Computed values

PBEsol run on CoFePd2(100) surface [I4/mmm], slab thickness = 5.6 Å finished: density of states within about 0.2 eV of the Fermi level = 1.231 states/eV per atom, spin polarisation near the Fermi level = -76.09 %
mBEEF run on CaCo4Sn6(001) surface [I-42m], slab thickness = 4.6 Å (remark: doubtful) finished: density of states within about 0.2 eV of the Fermi level = 0.755 states/eV per atom
HSE06 run on C2Ti2V(001) surface [C2/m], slab thickness = 5.5 Å finished: density of states within about 0.2 eV of the Fermi level = 0.532 states/eV per atom
r2SCAN run on TiFePt2 [I4/mmm], (100) surface, 7.7 Å film (remark: doubtful) finished: density of states within about 0.2 eV of the Fermi level = 0.703 states/eV per atom, spin polarisation near the Fermi level = -53.92 %, largest spin moment on one atom = 3.361 μB
PBEsol run on TbCuSb2 [P4/nmm] (remark: doubtful) finished: density of states within about 0.2 eV of the Fermi level = 1.891 states/eV per atom
r2SCAN run on Ag4Au3Mg2(001) surface [C2/m], slab thickness = 8.1 Å finished: density of states within about 0.2 eV of the Fermi level = 0.324 states/eV per atom
PBEsol run on Nb2Ta, (001) surface slab, ca. 10 Å thick finished: density of states within about 0.2 eV of the Fermi level = 1.048 states/eV per atom
r2SCAN+D3(BJ)-ATM run on Ca5Mg(11-20) surface [P-6m2], slab thickness = 7.6 Å (remark: doubtful) finished: density of states within about 0.2 eV of the Fermi level = 1.080 states/eV per atom
PBEsol run on Mg2ScCu [I4/mmm], (100) surface, 11.1 Å film (remark: doubtful) finished: density of states within about 0.2 eV of the Fermi level = 0.685 states/eV per atom
rVV10 run on Mo4ReS9Te [Cm], two-dimensional structure, 1 ML finished: density of states within about 0.2 eV of the Fermi level = 0.515 states/eV per atom, spin polarisation near the Fermi level = 1.07 %, largest spin moment on one atom = 0.251 μB
r2SCAN+rVV10 run on CuNiSr2 [P6_3/mmc] finished: density of states within about 0.2 eV of the Fermi level = 0.750 states/eV per atom
r2SCAN run on Ag2AsSbSr(100) surface [P4/nmm], slab thickness = 11.5 Å finished: density of states within about 0.2 eV of the Fermi level = 0.462 states/eV per atom
PBEsol run on CCrNTi [P4mm] finished: density of states within about 0.2 eV of the Fermi level = 0.422 states/eV per atom, spin polarisation near the Fermi level = 16.93 %, shear modulus (Hill average) = 170.7 GPa, Young's modulus (Hill average) = 426.1 GPa, elastic constant C11 = 516.7 GPa, elastic constant C12 = 210.6 GPa
r2SCAN run on TiTa5 [P21/m], (001) surface, 16.0 Å film finished: density of states within about 0.2 eV of the Fermi level = 1.443 states/eV per atom
HISS+SOC run on N3Sc2Zr2(001) surface [C2/m], slab thickness = 5.4 Å finished: density of states within about 0.2 eV of the Fermi level = 0.483 states/eV per atom
r2SCAN+SOC run on Rh3Ta(0001) surface [R-3m], slab thickness = 11.0 Å finished: density of states within about 0.2 eV of the Fermi level = 0.930 states/eV per atom